Simulation summary

Formula & Symmetry & System & Method & Remark & Orientationally averaged effective hole mass (harmonic average) [m_e] \\
\hline
tetragonal BaPbSn$_{2}$O$_{6}$ & P4/mmm & +1% uniaxial strain along [001] & GLLB-SC & doubtful & 1.598 \\